Computed values

Within DFT-r2SCAN, Ru solute in hcp Co at 450 K is found to have a free energy of segregation to grain boundaries of -0.178 eV, a segregation energy at the deepest site of -0.290 eV and a volume added per dissolved atom of 4.469 Å³.
tin in nickel at 400 K was studied in DFT-r2SCAN, where its free energy of segregation to grain boundaries equals -0.737 eV, its segregation energy at the deepest site equals -1.015 eV and its volume added per dissolved atom equals 8.635 Å³.
mercury in silver at 650 K was studied in DFT-r2SCAN, where its free energy of segregation to grain boundaries equals -0.141 eV, its segregation energy at the deepest site equals -0.223 eV and its volume added per dissolved atom equals 4.005 Å³.
indium in palladium at 550 K was studied in DFT-r2SCAN, where its free energy of segregation to grain boundaries equals -0.092 eV, its segregation energy at the deepest site equals -0.151 eV and its volume added per dissolved atom equals 3.927 Å³.